| Formula | Case | Functional | Remark | Result |
|---|---|---|---|---|
| amorphous In-Ga-Zn oxide (In:Ga:Zn = 2:1:1) | In atom (bonded to 5 O at 2.07 to 2.30 Å), defect-free, quenched sample 3 | HSE06 on r2SCAN geometries | such values missed their lab check, which had only other elements; a learned potential made the glass | quadrupole coupling C_Q of ¹¹⁵In -209 MHz |
| amorphous oxide with a metal composition of In:Ga:Zn = 3:2:1 | In atom (bonded to 4 O; to 5 O without the defect; 2.62 Å from the defect) at an O vacancy holding two H (charge +2; as one H on metal and a hydroxyl; the missing O was bonded to 2 In and 1 Zn; nearest metals In at 1.9 Å, Zn at 2.3 Å, In at 2.6 Å, Ga at 2.9 Å and Ga at 3.3 Å) | DFT-r2SCAN | such values missed their lab check, which had only other elements; a learned potential made the glass | quadrupole coupling C_Q of ¹¹⁵In 204 MHz; field-gradient asymmetry η 0.79 |
| low-density a-InGaZnO₄ (ρ = 5.24 g/cm³) | In atom (bonded to 4 O at 2.03 to 2.13 Å), pristine structure from quench run 2 | LAK on r2SCAN geometries | such values missed their lab check, which had only other elements; a learned potential made the glass | quadrupole coupling C_Q of ¹¹⁵In 217 MHz |
| amorphous oxide with a metal composition of In:Ga:Zn = 10:1:1 | In atom (bonded to 5 O; 3.57 Å from the defect) at interstitial H (charge -1; as a hydroxyl; nearest metals In at 2.6 Å, Zn at 2.6 Å, In at 2.7 Å, In at 2.8 Å and Zn at 2.9 Å) | DFT-r2SCAN | such values missed their lab check, which had only other elements; a learned potential made the glass; it may ionize in a larger cell; metals trap two of the electrons, and in HSE06 such forms are almost never as stable as charge +1 | quadrupole coupling C_Q of ¹¹⁵In -264 MHz; field-gradient asymmetry η 0.67 |
| amorphous oxide with a metal composition of In:Ga:Zn = 4:1:1 | In atom (bonded to 5 O; 3.87 Å from the defect) at an O vacancy (charge +2; the missing O was bonded to 3 In and 1 Zn; nearest metals Zn at 2.1 Å, In at 2.4 Å, In at 2.7 Å, In at 2.8 Å and Ga at 3.2 Å) | LAK on r2SCAN geometries | such values missed their lab check, which had only other elements; a learned potential made the glass; includes a lasting rearrangement of the glass | quadrupole coupling C_Q of ¹¹⁵In 198 MHz |
| amorphous indium gallium oxide with an atomic In:Ga ratio of 3:1 | In atom (bonded to 6 O; 3.45 Å from the defect) at interstitial H (charge +1; as a hydroxyl; nearest metals In at 2.4 Å, Ga at 2.6 Å, In at 2.7 Å, In at 2.9 Å and Ga at 3.2 Å) | LAK on r2SCAN geometries | such values missed their lab check, which had only other elements; a learned potential made the glass | quadrupole coupling C_Q of ¹¹⁵In 153 MHz |
| amorphous In-Ga-Zn oxide (In:Ga:Zn = 4:2:3) | In atom (bonded to 5 O; 3.22 Å from the defect) at interstitial H (charge -1; as a hydroxyl; nearest metals In at 2.6 Å, In at 2.7 Å, In at 3.0 Å, Zn at 3.0 Å and In at 3.2 Å) | HSE06 on r2SCAN geometries | such values missed their lab check, which had only other elements; a learned potential made the glass; metals trap two of the electrons, and in HSE06 such forms are almost never as stable as charge +1 | quadrupole coupling C_Q of ¹¹⁵In -179 MHz |
| amorphous In-Zn oxide (In:Zn = 5:1) | In atom (bonded to 6 O at 2.13 to 2.39 Å), defect-free, quenched sample 2 | DFT-r2SCAN | such values missed their lab check, which had only other elements; a learned potential made the glass | quadrupole coupling C_Q of ¹¹⁵In 226 MHz; field-gradient asymmetry η 0.56 |
| amorphous oxide with a metal composition of In:Ga:Zn = 5:1:6 | In atom (bonded to 5 O at 2.05 to 2.22 Å), pristine structure from quench run 2 | HSE06 on r2SCAN geometries | such values missed their lab check, which had only other elements; a learned potential made the glass | quadrupole coupling C_Q of ¹¹⁵In 132 MHz |
| amorphous oxide with a metal composition of In:Ga:Zn = 2:1:2 | In atom (bonded to 6 O; 3.59 Å from the defect) at an O vacancy holding two H (charge 0; as two H on metals; the missing O was bonded to 3 In and 1 Ga; nearest metals Ga at 1.9 Å, In at 2.3 Å, In at 2.6 Å, In at 2.6 Å and Ga at 3.3 Å) | LAK on r2SCAN geometries | such values missed their lab check, which had only other elements; a learned potential made the glass; the sign means little, as η is near 1 | quadrupole coupling C_Q of ¹¹⁵In 117 MHz |
| amorphous In-Zn oxide (In:Zn = 1:3) | In atom (bonded to 6 O; 2.62 Å from the defect) at interstitial H (charge +1; as a hydroxyl; nearest metals Zn at 2.3 Å, Zn at 2.3 Å, Zn at 2.5 Å, Zn at 2.5 Å and In at 2.6 Å) | LAK on r2SCAN geometries | such values missed their lab check, which had only other elements; a learned potential made the glass | quadrupole coupling C_Q of ¹¹⁵In 134 MHz |
| amorphous oxide with a metal composition of In:Ga:Zn = 3:1:1 | In atom (bonded to 5 O; 3.97 Å from the defect) at interstitial H (charge -1; as a hydroxyl; nearest metals Zn at 2.3 Å, Zn at 2.4 Å, Ga at 2.5 Å, Ga at 2.6 Å and In at 2.6 Å) | DFT-r2SCAN | such values missed their lab check, which had only other elements; a learned potential made the glass; it may ionize in a larger cell; metals trap two of the electrons, and in HSE06 such forms are almost never as stable as charge +1 | quadrupole coupling C_Q of ¹¹⁵In -105 MHz; field-gradient asymmetry η 0.76 |
| amorphous In-Ga-Zn oxide (In:Ga:Zn = 5:1:3) | In atom (bonded to 5 O; 3.51 Å from the defect) at interstitial H (charge -1; as a hydroxyl; nearest metals In at 2.4 Å, In at 2.6 Å, In at 2.6 Å, Ga at 2.7 Å and In at 3.0 Å) | LAK on r2SCAN geometries | such values missed their lab check, which had only other elements; a learned potential made the glass; the structure isn't a minimum in HSE06; it may ionize in a larger cell; metals trap two of the electrons, and in HSE06 such forms are almost never as stable as charge +1 | quadrupole coupling C_Q of ¹¹⁵In -202 MHz |
| amorphous In₂O₃ | In atom (bonded to 5 O; 2.83 Å from the defect) at interstitial H (charge -1; as H on metal; nearest metals In at 1.8 Å, In at 2.0 Å, In at 2.8 Å, In at 3.2 Å and In at 3.3 Å) | LAK on r2SCAN geometries | such values missed their lab check, which had only other elements; a learned potential made the glass; usually not the lowest form at this charge | quadrupole coupling C_Q of ¹¹⁵In -100 MHz |
| amorphous indium gallium oxide with an atomic In:Ga ratio of 1:1 | In atom (with a share of the trapped electrons; neighbours O at 2.06, 2.20, 2.32, 2.38 and 2.46 Å; nearest metal In at 2.96 Å; 2.99 Å from the defect) at interstitial H (charge -1; as a hydroxyl; nearest metals In at 2.4 Å, In at 2.5 Å, Ga at 2.8 Å, In at 2.9 Å and In at 3.0 Å) | DFT-r2SCAN | such values missed their lab check, which had only other elements; a learned potential made the glass; it may ionize in a larger cell; metals trap two of the electrons, and in HSE06 such forms are almost never as stable as charge +1; includes a lasting rearrangement of the glass | quadrupole coupling C_Q of ¹¹⁵In -344 MHz; field-gradient asymmetry η 0.58 |
| amorphous oxide with a metal composition of In:Ga:Zn = 3:1:2 | In atom (with a share of the trapped electrons; neighbours O at 2.15, 2.27, 2.36 and 2.39 Å; nearest metal Zn at 2.91 Å; 2.65 Å from the defect) at interstitial H (charge -1; as a hydroxyl; nearest metals Zn at 2.3 Å, Zn at 2.5 Å, In at 2.6 Å, In at 2.6 Å and In at 2.9 Å) | DFT-r2SCAN | such values missed their lab check, which had only other elements; a learned potential made the glass; it may ionize in a larger cell; metals trap two of the electrons, and in HSE06 such forms are almost never as stable as charge +1 | quadrupole coupling C_Q of ¹¹⁵In -201 MHz; field-gradient asymmetry η 0.43 |
| amorphous indium zinc oxide with an atomic In:Zn ratio of 1:2 | In atom (bonded to 4 O; to 6 O without the defect; 2.49 Å from the defect) at an O vacancy (charge +2; the missing O was bonded to 4 In; nearest metals In at 2.4 Å, In at 2.4 Å, In at 2.5 Å, In at 2.7 Å and Zn at 3.0 Å) | DFT-r2SCAN | such values missed their lab check, which had only other elements; a learned potential made the glass; the structure isn't a minimum in HSE06 | quadrupole coupling C_Q of ¹¹⁵In -188 MHz; field-gradient asymmetry η 0.13 |